Calculated properties

Mn2Fe2CoNi11 in Pmmm, Cr substituting for Fe, 1 in 4 by PBEsol => lattice parameter along the a axis 3.487 Å, length of lattice vector b 6.972 Å, cell parameter along the c axis 7.033 Å, doped-site bond distance d$_{avg}$, averaged over the 12 nearest neighbours 2.453 Å, atomic volume change ΔΩ/Ω$_0$ -0.263 %
AlAg$_3$Ni in Cm by EAM (force field) => average volume per atom 15.9 Å3/atom
AgMg$_2$Ca$_3$ in C2/m, neutral point defect B$_{i}$, 36-atom cell, from the pure elements by LDA (remark: doubtful: it includes the strain energy of another functional's geometry) => formation enthalpy 1.55 eV
AgPdSc$_2$ in Fm$\bar{3}$m by AM05 => ΔE$_f$ -0.58 eV/atom
Sn$_2$Au$_2$CuAg in Cmme, (010) facet, 19.9 Å film by r²SCAN => mean density of states in a window of roughly ±0.2 eV centred on E$_F$ 0.368 states/eV per atom
Ga5Al3As8 in P-4m2 by HISS => computed widest gap in the density of states around E$_F$ 2.212 eV, computed energy separation between the highest filled and lowest empty states 2.212 eV
WNbTaSi$_6$ in Fmm2, neutral point defect W$_{Si}$ (next to 1 Nb, 5 Si, 3 Ta and 1 W), 27-atom cell, from the pure elements by r²SCAN => formation enthalpy 2.79 eV
ordered Hg$_{0.4}$Zn$_{0.6}$S in Imm2, (100) facet, 7.8 Å film by BEEF-vdW => CBM depth below vacuum 4.58 eV
Ti6CoCu in I4/mmm, (100) surface, 4.2 Å film by r²SCAN => avg. NN distance r$_{NN}$ 2.453 Å, slab thickness between the outermost nuclei 2.276 Å, minimum distance between any two atoms 2.272 Å
Ga$_3$Mn$_2$ in P4/m, point defect Pb$_{Ga}$ (next to 8 Ga and 4 Mn), 1 in 18 by LDA => mean density of states in a window of roughly ±0.4 eV centred on E$_F$ 0.642 states/eV per atom, spin polarization P close to the Fermi level -12.47 %, total magnetic moment per cell 31.77 μ_B, maximum local spin moment 2.811 μ_B
FeYF$_6$, two-dimensional crystal by r²SCAN+rVV10 => IP 8.76 eV
RhRu$_5$ in C2/m, (100) facet, 12.3 Å film by HSE06 => mean density of states in a window of roughly ±0.2 eV centred on E$_F$ 0.785 states/eV per atom